Calculated properties

Crystal & Space group & Case & Method & Remark & Change in unrelaxed cleavage energy per Y atom with respect to the pristine crystal [eV] & Maximum traction under rigid separation (estimated at the r2SCAN peak-traction opening) [GPa] & Relative shift of the maximum traction from the pure-crystal value, estimated at the opening of maximum traction in r2SCAN [%] \\
\hline
GaN & P63mc & cleavage through a sheet of Y on Ga sites in the (10-10) plane, wurtzite structure, 1.51 Y per nm² or 1 per 4 primitive cells of the plane, neutral cell, cut between atomic planes 1.84 Å apart, with Ga and N outermost on both sides & r2SCAN+rVV10 on r2SCAN geometries & not checked against measurements & -0.98 & 36.1 & -6.5 \\